We ran r²SCAN+rVV10 on the reaction Si-H* + Hf(NEtMe)4 → Si-Hf(NEtMe)3* + HNEtMe (Hf(NEtMe)4 = tetrakis(ethylmethylamido)hafnium) on H/Si(100)-(2×1) at one H per dimer atom (cell footprint 1.18 nm²) and found that its length of the new Hf-Si bond in the product is 2.78 Å.